Calculated properties

crystal, symmetry, case, method, result, experiment
Th2Ni2Hg, No. 127, -, r2SCAN, compression modulus 105 GPa, -
C15 ZrZn2, -, -, r2SCAN, shear modulus of elasticity 73 GPa; modulus of elasticity 180 GPa, -
Mg3Ta2O8, No. 166, -, HSE06, calculated E_g^dir 6.09 eV; calculated electronic band gap E_g with SOC included 6.00 eV, -
YGaN2, No. 33, -, HSE06, heat of formation -1.01 eV per atom, -
Ca2BiO2(AsO4), Cmc21, start: r²SCAN, G0W0 from r²SCAN, "minimum direct G0W0 band gap (r2SCAN starting point) 5.44 eV; E_g,dir − E_g (G0W0 on r2SCAN) 0.04 eV", -
ScSF, No. 59, -, optB86b-vdW, net spin moment 0.00 Bohr magnetons per atom, -
nickel tungstate, No. 13, -, r²SCAN+U, particle elongation (Gibbs–Wulff construction) 1.13; degree of flatness of the equilibrium particle shape 1.25; fraction of the Wulff shape covered by the predominant {hkl} family 25 %; Wulff-shape surface energy Σγ_hkl A_hkl/ΣA_hkl 0.94 J m⁻²; formation energy of a 5 nm nanoparticle -1.858 eV per atom; sphericity (Wulff construction) 0.92, -
TlGa7Al24N32, No. 8, -, r²SCANh, calculated electronic band gap E_g with SOC included 4.28 eV; density ρ 4.32 g/cm³; energy above the lowest-energy combination of other phases 48 meV/atom, -
Rh3Zn2Ga, No. 65, -, r2SCAN, shear modulus of elasticity 92 GPa; modulus of elasticity 240 GPa, -
Li2ZnGeTe4, No. 82, -, HSE06+D3, heat of formation -0.58 eV per atom, -
Nb6PdPt, Pm-3, (312) surface, r2SCAN, vacuum work function 3.91 eV, -
Co6GeB2, No. 71, -, r2SCAN, compression modulus 225 GPa, -
Tm3Ru2Ga9, Immm, -, r2SCAN, V/N 17.2 Å³ per atom, -
NpGa4, No. 74, -, r2SCAN, compression modulus 78 GPa, -
Sb3Te2, R-3m, -, r²SCAN+rVV10, V/N 31.3 Å³ per atom, -
Mn2TaSe6, No. 162, -, r2SCAN, V/N 23.1 Å³ per atom, -
fergusonite LaNbO4, C2/c, -, PBE0, heat of formation -3.30 eV per atom, -
monocalcium aluminate, No. 11, -, r2SCAN, density ρ 3.63 g/cm³; energy above the lowest-energy combination of other phases -11 meV/atom; atomisation energy per atom 6.27 eV per atom, CaAl2O4 (orthorhombic): density 2.98 g/cm³ (single crystal)
Pt2Ga, No. 51, -, r2SCAN, heat of formation -0.57 eV per atom, -
Hf2(CN2)N2, No. 164, -, r2SCAN, V/N 12.3 Å³ per atom, -
LiNdSn2O6, No. 26, -, r2SCAN, shear modulus of elasticity 75 GPa; modulus of elasticity 193 GPa, -
Dy3Sc2Se7, No. 12, -, r2SCAN, density ρ 6.48 g/cm³; energy above the lowest-energy combination of other phases 21 meV/atom; DOS at E_F 0.14 per eV per atom, -
BiCd2AlO6, R3, -, HSE06, calculated E_g^dir 2.24 eV, -
Ba3SrRu2O9(010) surface, No. 15, -, r2SCAN, ionization energy 2.83 eV, -
FeSi15(CN2)8N16, P1, -, r²SCAN0, calculated bandgap 1.86 eV, -
Zn8Ti7SnN16, P1, -, r²SCANh, density ρ 5.15 g/cm³; energy above the lowest-energy combination of other phases 5 meV/atom, -
CuIn2AsS2, No. 119, -, r²SCAN+rVV10, density ρ 5.15 g/cm³; energy above the lowest-energy combination of other phases 33 meV/atom; atomisation energy per atom 3.62 eV per atom, -
Sc4Bi3Te, No. 221, -, r2SCAN, density ρ 7.25 g/cm³; energy above the lowest-energy combination of other phases 17 meV/atom; atomisation energy per atom 4.11 eV per atom; DOS at E_F 0.31 per eV per atom, -
orthorhombic scandium tungstate(100) surface, -, -, r2SCAN, "r2SCAN E_ads(H2, molecular) -0.15 eV", -
Rh16W7O42(SO6), Fmmm, (111) surface, r2SCAN, γ_surf 1.47 J m⁻², -
NaCrSi2O6, C2/c, (100) surface, r²SCAN+U, γ_surf 1.41 J m⁻², -
La4Sb2O(112) surface, No. 139, -, r2SCAN, "r2SCAN E_ads(NH3, molecular) -0.87 eV", -